With r2SCAN meta-GGA, we obtain for a NiPd₂Sn₄(101̄1) slab in R3̄m (film 3.6 angstroms in thickness) a mean NN distance of 2.592 angstrom, a geometric slab thickness excluding atomic radii of 2.019 angstrom and a smallest interatomic separation of 2.549 angstrom.

With rVV10, we obtain for Ta2PTe7I2 in P1 (close pair) a calculated widest band gap in the vicinity of the Fermi level of 0.220 eV and a calculated electronic gap between occupied and empty levels of 0.220 eV.

With r2SCAN meta-GGA, we obtain for the (010) surface of Cu2SnS3 in Imm2 (11.4 Å film) a surface formation energy of 0.36 J m⁻².

Calculations on a La₅NiTe₂(1 0 0) slab in Pbam (film 4.0 angstroms in thickness) with HSE06 hybrid DFT yield a workfunction of 2.65 eV.